{"formula": "ferroelectric orthorhombic (Pca2_1) Hf0.5Zr0.5O2(001) sandwiched between RuAl(110) electrodes under short-circuit conditions", "case": "8 cation planes thick, ordered alloy, CsCl-type RuAl strained to fit the film, abrupt single-domain model, polarization counted from cubic fluorite, with 1/2 F added for each outermost cation at its top interface, polarized toward the top interface", "xc": "PBEsol on r²SCAN+rVV10 geometries", "remark": "not checked against measurements; includes any change in the interface's reconstruction", "energy change from the stoichiometric interface (relative to F2 at 0 K, uncorrected) [eV per F added]": -3.96}
{"formula": "short-circuited W(110)/ZrO2(001)/W(110) capacitor with a polar Pca2_1 film", "case": "8 cation planes thick, bcc W strained to fit the film, abrupt single-domain model, polarization counted from cubic fluorite, with 1/2 F added for each outermost cation at its top interface, polarized toward the top interface", "xc": "r²SCAN+rVV10", "remark": "not checked against measurements; includes any change in the interface's reconstruction", "energy change from the stoichiometric interface (relative to F2 at 0 K, uncorrected) [eV per F added]": -4.27}